DFT results

compound & case & theory & lower end of the band's harmonic frequency range [cm-1] & ω$_{harm}$ (highest mode of the band) [cm-1] \\
\hline
H/Si(001)-(2×1) (fully covered apart from the reacting sites) & band of the bend of GeH bonded to three Si (2 modes per cell) at the reacting site before the step I* + H* → HI(g) (at facing atoms of two dimer rows (Si-I and Ge-H)), supercell cross-section 2.4 nm² & r2SCAN+rVV10 & 560 & 567 \\